Calculated properties

model SiOCH: methylated a-SiO2, 2.8 Si-CH3 nm⁻², 1.4 OH nm⁻², reaction Ru(tmm)(CO)3 → Ru(tmm)(CO)2* + CO (Ru(tmm)(CO)3 = tricarbonyl(trimethylenemethane)ruthenium) at a full inhibitor layer of octylphosphonic acid (bound by OctPO3H2 + OH* → PC8H18O3* + H2O; 0.7 per nm²), in-plane cell area 1.45 nm²
functional: r2SCAN+rVV10
remark: not checked against measurements; a spectator ligand has slipped on or left its metal; from a constrained structure, not a true saddle; one patch of a glass that a learned potential made; the constraint may raise the top; the slab may have a lower form; the true top may be higher
transition-state energy referenced to the reactants at infinite separation: 1.79 eV
barrier height measured from the adsorbed state: 2.42 eV
change in transition-state energy on inhibition, inhibited minus uninhibited, most favourable site on each surface: 0.59 eV